When the gas-phase dissociation SiEt(NMe2)2 → Si(NMe2)2 + C2H5 is calculated with CCSD(T)//ωB97X-D3(BJ) (remark: not checked against measurements), the 0 K bond dissociation energy is 1.56 eV. We ran B2GP-PLYP-D3(BJ)//ωB97X-D3(BJ) on the gas-phase dissociation Co(iPr-amd)2 → Co(iPr-amd) + iPr-amd (iPr-amd: N,N'-diisopropylacetamidinato) (remark: not checked against measurements; spin-contaminated; an electronic state is unsure) and found that its 0 K bond dissociation energy is 4.80 eV. We ran B2GP-PLYP-D3(BJ)//ωB97X-D3(BJ) on the gas-phase dissociation Ru(acac)2(cod) → Ru(acac)2 + cod (acac: acetylacetonato, cod: 1,5-cyclooctadiene) (remark: not checked against measurements) and found that its 0 K bond dissociation energy is 2.56 eV. When the gas-phase dissociation LaPhCl2 → LaCl2 + Ph is calculated with B2GP-PLYP-D3(BJ)//ωB97X-D3(BJ) (remark: not checked against measurements), the 0 K bond dissociation energy is 3.42 eV. When the gas-phase dissociation Ir(iPr-amd)(C2H4) → Ir(C2H4) + iPr-amd (iPr-amd: N,N'-diisopropylacetamidinato) is calculated with PBE0-D3(BJ)//ωB97X-D3(BJ) (remark: not checked against measurements), the 0 K bond dissociation energy is 3.73 eV. We ran CCSD(T)//ωB97X-D3(BJ) on the gas-phase dissociation Sb(OEt)3 → Sb(OEt)2 + OEt (remark: not checked against measurements; a structure keeps a stray imaginary mode) and found that its 0 K bond dissociation energy is 3.40 eV. When the reaction Cr(CO)4(PH3)(g) → Cr(CO)4(g) + PH3(g) is calculated with r²SCAN-D4//ωB97X-D3(BJ) (remark: not checked against measurements), the 0 K bond dissociation energy is 1.44 eV. We ran ωB97M-V//ωB97X-D3(BJ) on the gas-phase dissociation LaH(OiPr)2 → LaH(OiPr) + OiPr (remark: not checked against measurements) and found that its 0 K bond dissociation energy is 4.92 eV.